Simulation summary

Rb₄TiSe₄ (P-43m), neutral rubidium self-interstitial, calculated in a cell of 36 atoms by DFT (PBE) (remark: doubtful) => total magnetic moment per cell 0.250 μB, max. atomic spin moment ms 0.054 μB